First-principles data

1. PbCdZn2Se4 (space group I-4): PBEsol bulk modulus B0 51 GPa
2. ZrTi3Fe2As3 (space group Amm2): PET-OMat-S (machine-learned potential) bulk modulus B0 137 GPa
3. Al6P2As3Sb (space group Pmm2): PBEsol bulk modulus B0 73 GPa
4. Ba4Sr2N3H3 (space group C2/m): PET-OMAD-S (machine-learned potential) bulk modulus B0 33 GPa
5. Ba3CaMg (space group Cmcm): PBEsol bulk modulus B0 12 GPa
6. Ti2AgCu3 (space group P3m1): EAM (force field) bulk modulus B0 106 GPa
7. Hf6CuZn5 (space group Immm): SevenNet-0 (machine-learned potential) bulk modulus B0 121 GPa
8. NaAgZn2In2S6 (space group Pm): PET-MAD-S 1.6 (machine-learned potential) bulk modulus B0 54 GPa
9. Ta3Te2 (space group I4/mmm): rVV10 bulk modulus B0 66 GPa
10. Ru2NiCu5 (space group P3m1): PET-OMat-S (machine-learned potential) bulk modulus B0 175 GPa
11. Mg3ScRu2Ir2Zn4 (space group Cm): PET-OMat-S (machine-learned potential) bulk modulus B0 119 GPa
12. La3Ag2NiGa3 (space group P-62m): SevenNet-l3i5 (machine-learned potential) bulk modulus B0 53 GPa
13. CdSnPAs (space group I212121): r²SCAN bulk modulus B0 60 GPa
14. YScAu2Ga2 (space group P-3m1): SevenNet-0 (machine-learned potential) bulk modulus B0 85 GPa
15. Sn4Cd3HgS8 (space group P-3m1): PET-OMat-S (machine-learned potential) bulk modulus B0 18 GPa
16. V2In (space group I4/mmm): HSE06 bulk modulus B0 148 GPa